## CdSbS2Cl (space group Pnma), Cl vacancy
r2SCAN with HSE06 band edges results
remark: further charges may be stable
transition level above valence band (+1/-1): 1.79 eV
transition level below conduction band (+1/-1): 0.61 eV